r2SCAN+rVV10 gives BaMnS2 (barium manganese sulfide) (Pnma) a 5p orbital population per Ba atom (occupied states) of 6.0, a normalized first moment of the occupied Ba 5p projected density of states about the VBM of -12.29 eV, a 3d orbital population per Mn atom (occupied states) of 5.4, a normalized first moment of the occupied Mn 3d projected density of states about the VBM of -2.13 eV, a 3p orbital population per S atom (occupied states) of 5.3 and a normalized first moment of the occupied S 3p projected density of states about the VBM of -2.24 eV. hybrid DFT (HSE06) gives Pb6Sb2AsI3 (C2/m) a calculated bandgap energy of 0.0 eV. DFT (r2SCAN) gives Li3CdGa (P21/m) a distance between the nearest lithium and gallium atoms of 2.65 angstrom, a dNN(Li–Li) of 2.71 angstrom and a distance between the nearest lithium and cadmium atoms of 2.76 angstrom. DFT (r2SCAN) predicts that intermetallic Fe4CoGa2 (R-3m) has a d ln M/d ln V of 0.85 and an incompressibility K of 151 GPa. DFT (r2SCAN) predicts that intermetallic BaPdSn4 (Cmcm) has a 5p orbital population per Sn atom (occupied states) of 2.7 and an occupied Sn 5p band center relative to the Fermi level of -2.92 eV. DFT (r2SCAN) gives YMgPt2Zn2 (P-3m1) a real part of the dielectric constant at a wavelength of 633 nm of -6.0 and an imaginary part of the dielectric function at 633 nm of 17. r2SCAN+rVV10 gives Au4AtCl3 (Cmm2) an in-plane electron effective mass of 0.76 m_e, a m*_DOS (electrons) of 0.87 m_e, an electron effective density of states (Nc) at 300 K of 2e+19 cm⁻³, a splitting between the lowest and second-lowest conduction bands of 0.73 eV, a hole mass of 0.63 m_e and a hole eff. mass (in-plane) of 0.43 m_e. DFT (r2SCAN) predicts that Mg2HfSnN4 (magnesium hafnium tin nitride) (P2/m) has a 5d orbital population per Hf atom (occupied states) of 2.0, a normalized first moment of the occupied Hf 5d projected density of states about the VBM of -3.34 eV, a 5s orbital population per Sn atom (occupied states) of 0.9, a normalized first moment of the occupied Sn 5s projected density of states about the VBM of -8.76 eV, a 5p orbital population per Sn atom (occupied states) of 1.1 and a normalized first moment of the occupied Sn 5p projected density of states about the VBM of -4.04 eV. DFT (r2SCAN) predicts that Y2FeAuC (yttrium iron gold carbide) (P4/mmm) has a real part of the dielectric constant at a wavelength of 633 nm of 6.2 and an imaginary part of the dielectric function at 633 nm of 18. DFT (r2SCAN) predicts that intermetallic W3Rh2Ir3 (Immm) has a real part of the dielectric constant at a wavelength of 633 nm of 0.80 and an imaginary part of the dielectric function at 633 nm of 41. DFT (r2SCAN) predicts that intermetallic Ca2ZnIn5 (I4/mmm) has a partial DOS of Ca 3d states at EF per eV and Ca atom of 0.48, a partial DOS of Zn 3d states at EF per eV and Zn atom of 0.008, a partial DOS of In 5s states at EF per eV and In atom of 0.066 and a partial DOS of In 5p states at EF per eV and In atom of 0.36. DFT (r2SCAN) gives Zr2AgC (zirconium silver carbide) (R-3m) an imaginary part of the interband dielectric function at 3 eV of 11 and an imaginary part of the interband dielectric function at 5 eV of 8.6. r2SCAN+rVV10 predicts that the 121Sb Mössbauer parameters of Li2BaSb2 (lithium barium antimonide) (I4/mmm) has a δ(Sb) relative to InSb of 0.88 mm/s, a quadrupole coupling eQV_zz at the Sb site of -19.51 mm/s, a Vzz(Sb) of 44.5 ×10²¹ V/m² and an asymmetry parameter η of the Sb EFG tensor of 0.00. DFT (r2SCAN) gives sodium aluminum hydroxycarbonate (NaAl(CO3)(OH)2) (Imma) a m*_DOS (electrons) of 0.57 m_e, an electron effective density of states (Nc) at 300 K of 1.1e+19 cm⁻³, a splitting between the lowest and second-lowest conduction bands of 0.58 eV, a hole mass of 7.7 m_e, a density of states effective mass of holes of 10 m_e and an effective density of states in the valence band at 300 K of 8.2e+20 cm⁻³. DFT (r2SCAN) predicts that intermetallic YPd2Cu3 (P6/mmm) has a CIE L* of 80, a redness (a*) of 3, a yellowness (b*) of 3 and a metric chroma C*ab of 4. r2SCAN+rVV10 predicts that Sr2AlSbTe5 (Cmc21) has a stiffness matrix element C44 of 14.9 GPa, a stiffness matrix element C55 of 31.7 GPa and a stiffness matrix element C66 of 19.2 GPa.